Task: estimate the PET-OMat-S (machine-learned potential) result for hexagonal Mg₂Co₃Ga(10-10) surface (P6₃/mmc, No. 194) (8.4 Å film).
Answer: surface energy σ 1.5 J m-2

Task: estimate the HSE06 result for hexagonal Y₂SnC(10-10) surface (P6₃/mmc, No. 194) (12.4 Å film) (remark: doubtful: it includes the strain energy of another functional's geometry).
Answer: surface energy σ 1.4 J m-2

Task: estimate the LDA result for tetragonal WMo₂Cr(110) surface (P4/mmm, No. 123) (8.7 Å film) (remark: doubtful: it includes the strain energy of another functional's geometry).
Answer: surface energy σ 3.3 J m-2

Task: estimate the r²SCAN result for rocksalt silver chloride(001) surface (Fm-3m, No. 225) (10.9 Å film).
Answer: surface energy σ 0.2 J m-2